Computed values

Crystal & Space group & Case & Functional & Remark & Result \\
\hline
BaGe5 & P6/mmm & - & WC & doubtful & density of states within about 0.2 eV of the Fermi level 0.324 states/eV per atom \\
δ-Pd$_2$Al$_3$ & - & ε_[1$\bar{1}$00] = -1%, uniaxial & rSCAN & - & density of states within about 0.2 eV of the Fermi level 0.215 states/eV per atom \\
monoclinic CuPd$_4$Se & C2/m, No. 12 & - & WC & - & density of states within about 0.2 eV of the Fermi level 0.626 states/eV per atom \\
trigonal Ti$_3$STe$_5$ & P3m1, No. 156 & lattice parameters set to Hf$_3$STe$_5$ values & DFT-LDA & - & density of states within about 0.2 eV of the Fermi level 0.572 states/eV per atom \\
trigonal Ir$_7$RhNi$_2$ & P3m1, No. 156 & ε_[0001] = +1.5%, uniaxial & r²SCAN+SOC & doubtful: the average over energy may be far from the value at the Fermi level itself, and can even change the other way & density of states within about 0.2 eV of the Fermi level 1.324 states/eV per atom \\
orthorhombic La$_2$Ni$_3$Pd$_4$ & Fmmm, No. 69 & lattice parameters set to La$_2$Pt$_3$Pd$_4$ values & HSE06 hybrid DFT & - & density of states within about 0.2 eV of the Fermi level 0.353 states/eV per atom \\
monoclinic AgGeBi$_2$Te$_4$ & P2/m, No. 10 & external pressure of 2 GPa & optB88-vdW & - & density of states within about 0.2 eV of the Fermi level 0.529 states/eV per atom \\
SmZn2Ge2 & I4/mmm & - & TM & - & density of states within about 0.2 eV of the Fermi level 1.362 states/eV per atom; spin polarisation near the Fermi level 68.80 %; largest spin moment on one atom 5.407 μB \\
Ti2V2CN3 & Cmmm & - & MVS & - & density of states within about 0.2 eV of the Fermi level 0.488 states/eV per atom \\
orthorhombic SrCu$_2$O$_3$ & Cmmm, No. 65 & - & r²SCAN+SOC & - & density of states within about 0.2 eV of the Fermi level 0.305 states/eV per atom \\
YRu3AlP & P-6m2 & - & MGGAC & doubtful & density of states within about 0.2 eV of the Fermi level 0.857 states/eV per atom \\
WPt4Ag3 & I4/mmm & - & TM & - & density of states within about 0.2 eV of the Fermi level 0.559 states/eV per atom \\
monoclinic PdPt$_4$ & C2/m, No. 12 & external pressure of 8 GPa & r2SCAN meta-GGA & - & density of states within about 0.2 eV of the Fermi level 1.724 states/eV per atom \\
Pd6Cu2B & Fm-3m & - & r2SCAN meta-GGA & - & density of states within about 0.2 eV of the Fermi level 0.497 states/eV per atom \\
cubic Ag$_4$SnBi & F$\bar{4}$3m, No. 216 & - & DFT (PBEsol) & - & density of states within about 0.2 eV of the Fermi level 0.362 states/eV per atom \\
trigonal PdNi$_2$ & P$\bar{3}$m1, No. 164 & - & DFT (PBEsol) & doubtful & density of states within about 0.2 eV of the Fermi level 1.679 states/eV per atom; magnetocrystalline anisotropy (positive for an easy axis) 0.101 meV/atom; magnetocrystalline anisotropy per volume (positive for an easy axis) 1.352 MJ/m³ \\
trigonal Fe$_2$Sn & P$\bar{3}$m1, No. 164 & - & DFT (PBEsol) & - & density of states within about 0.2 eV of the Fermi level 0.729 states/eV per atom; mean Fermi velocity 4.157 10⁵ m/s; spin polarisation near the Fermi level -43.75 %; shear modulus (Hill average) 34.22 GPa; Young's modulus (Hill average) 94.97 GPa; elastic constant C11 244.1 GPa \\
tetragonal PbO$_2$ & I4$_1$/amd, No. 141 & biaxially strained by +2% in the (100) plane & r2SCAN meta-GGA & doubtful & density of states within about 0.2 eV of the Fermi level 0.513 states/eV per atom \\
AgZnIn2 & R-3m & -1.2% biaxial strain in the (0001) plane & HSE06 hybrid DFT & doubtful: the k-mesh, or the interpolation on it, may be too coarse & density of states within about 0.2 eV of the Fermi level 0.243 states/eV per atom; mean Fermi velocity 10.52 10⁵ m/s \\
AgZn5 & Cmmm & - & LAK & - & density of states within about 0.2 eV of the Fermi level 0.262 states/eV per atom \\
orthorhombic IrCo$_2$RuSi$_4$ & Pmmm, No. 47 & - & MVS & - & density of states within about 0.2 eV of the Fermi level 0.475 states/eV per atom \\
triclinic Au$_2$Pd$_4$Sn$_3$ & P$\bar{1}$, No. 2 & lattice parameters set to Au$_2$Ag$_4$Sn$_3$ values & OFR2 & - & density of states within about 0.2 eV of the Fermi level 0.438 states/eV per atom \\
hexagonal VGe$_2$ & P6$_2$22, No. 180 & biaxially strained by +1.2% in the (11$\bar{2}$0) plane & DFT (PBEsol) & - & density of states within about 0.2 eV of the Fermi level 0.651 states/eV per atom; energy relative to the unstrained cell 4.519 meV/atom; mean in-plane stress, positive in tension 4.135 GPa \\
hexagonal Sc$_3$RuCoGa$_4$ & P$\bar{6}$, No. 174 & biaxially strained by -2.4% in the (0001) plane & WC & - & density of states within about 0.2 eV of the Fermi level 0.604 states/eV per atom \\